Crystal  Theory  Remark  Thermodynamic threshold energy at 0 K [eV]
dissociative electron ionisation of an isolated ZrCl(NH2) molecule into ZrCl⁺, neutral NH2 and 2 outgoing electrons  PBE0-D3(BJ)//ωB97X-D3(BJ)  not checked against measurements; a ground state's spin is unsure  10.97
the gas-phase dissociative electron attachment e⁻ + AgCl(CO) → Ag(CO)⁻ (as loosely held pieces) + Cl  ωB97M-V//ωB97X-D3(BJ)  not checked against measurements  3.16
dissociative electron attachment to gas-phase Mo(PH3) giving Mo⁻ + PH3  ωB97M-V//ωB97X-D3(BJ)  not checked against measurements; a species has a lower, rearranged form  -0.50
the gas-phase dissociative electron attachment e⁻ + ReO3F → ReO3 + F⁻  PBE0-D3(BJ)//ωB97X-D3(BJ)  not checked against measurements  2.16
gas-phase dissociative electron attachment e⁻ + GaMe2(O2CH) → GaMe2⁻ + O2CH  r2SCAN-D4//ωB97X-D3(BJ)  not checked against measurements  3.89
formation of the AsH(CF3)⁺/H⁻ ion pair (cation rearranged) in electron collisions with free AsH2(CF3) molecules  ωB97M-V//ωB97X-D3(BJ)  not checked against measurements  11.12
dissociative electron ionisation of an isolated Mn(OH)(CO)3 molecule into Mn(OH)(CO)2⁺, neutral CO and 2 outgoing electrons  B2GP-PLYP-D3(BJ)//ωB97X-D3(BJ)  not checked against measurements  8.59
the gas-phase ion-pair formation e⁻ + LiI → Li⁺ + I⁻ + e⁻  B2GP-PLYP-D3(BJ)//ωB97X-D3(BJ)  not checked against measurements  6.00